First-principles data

[dielectric-dependent range-separated hybrid r²SCAN] As on Se's site in free-standing monolayer 1T-SnSe2 (remark: the same atoms are lower as another defect; such values missed their lab check): (+/-) charge transition level above the VBM = 1.30 eV, (+/-) charge transition level below the CBM = 1.07 eV, vacuum-referenced (+1/-1) charge transition level = -5.75 eV
[r²SCAN+rVV10] hydrogen-covered (112̄0) surface of 4H-SiC, neutral As atom on Si's site, simulation box cross-sectional area: 1.07 nm2: change in the cell's outward dipole (with As in the top atomic layer, from the slab with As in the fifth atomic layer) = 0.01 e Å, change in the cell's outward dipole (with As in the second atomic layer, from the slab with As in the fifth atomic layer) = 0.18 e Å, change in the cell's outward dipole (with As in the third atomic layer, from the slab with As in the fifth atomic layer) = 0.10 e Å, change in the cell's outward dipole (with As in the fourth atomic layer, from the slab with As in the fifth atomic layer) = 0.04 e Å, change in the cell's outward dipole (with As in the top atomic layer, without that site's H, from the slab with As in the fifth atomic layer) = 0.01 e Å
[PBEsol ΔSCF on r²SCAN+rVV10 geometries] hydroxylated m-ZrO₂(1̄11) at a bridging OH coverage of 4.5 nm⁻², Co atom (in C12H10Co2O6; bonded to 4 C and Co, and to O of the surface) of reacted dicobalt hexacarbonyl tert-butylacetylene (rearranged), surface concentration Γ = 0.75 nm⁻² (remark: not checked against measurements; other products may be lower; less sure for a transition metal in a compound): core-level Co 2p3/2 binding-energy shift (relative to Co bonded to 5 C and Co in gaseous CCTBA) = -0.94 eV
[G0W0@ωB97X-D3(BJ)//ωB97X-D3(BJ)] gaseous aniline: EB of occupied level 1 (numbered from the HOMO, degenerate levels grouped) = 8.0 eV, EB of occupied level 2 (numbered from the HOMO, degenerate levels grouped) = 9.1 eV, EB of occupied level 3 (numbered from the HOMO, degenerate levels grouped) = 11.2 eV, EB of occupied level 4 (numbered from the HOMO, degenerate levels grouped) = 12.1 eV, EB of occupied level 5 (numbered from the HOMO, degenerate levels grouped) = 12.6 eV, EB of occupied level 6 (numbered from the HOMO, degenerate levels grouped) = 13.1 eV